Calculated properties

Task: estimate the HISS result for NiCa₄ (space group Pm3̄m, No. 221).
Answer: mean density of states in a window of roughly ±0.2 eV centred on E_F 0.575 states/eV per atom

Q: What does optB86b-vdW give for Ag₂Rh₃Sb (space group P3̄m1, No. 164) ((0001) biaxial strain, ε = +1.2%)?
A: The mean density of states in a window of roughly ±0.2 eV centred on E_F is 0.926 states/eV per atom.